Computed values

According to hybrid DFT (HSE06), LuOH (F-43m) has a calculated energy band gap of 5.06 eV.